Simulation summary

We ran vdW-DF2 on the (001) face of TiCuSb [I4/mmm] (slab thickness = 6.7 Å) and found that its work function Φ is 4.32 eV.

We ran HSE06 hybrid DFT on a thin (110)-oriented layer of Ru3PtGeSi3 (thickness ≈ 11 Å, Pb substituted for the outermost Si) and found that its work function Φ is 3.93 eV.

When the (001) surface of Ba2P [Fd-3m] (9.8 Å film) is calculated with PBEsol+D3(BJ)-ATM, the work function Φ is 2.29 eV.

When the (100) surface of LaCuZnGa2 [I-4m2] (6.4 Å film) is calculated with BEEF-vdW, the work function Φ is 3.87 eV.

When the (11-20) surface of HfAuIn [P-6m2] (7.0 Å film) is calculated with r²SCAN+rVV10, the work function Φ is 4.47 eV.

When the (001) surface of SrIr4Ga2Ge4 [I-42m] (8.9 Å film) is calculated with DFT (PBEsol), the work function Φ is 4.85 eV.

We ran DFT (PBEsol) on the (110) surface of Zr2Pd2AlSb [I-42d] (4.4 Å film) and found that its work function Φ is 3.96 eV.

We ran optB88-vdW on a thin (100)-oriented layer of LaPtRhGe2 (thickness: approx. 8 Å, indexing: ordered cell) and found that its work function Φ is 4.14 eV.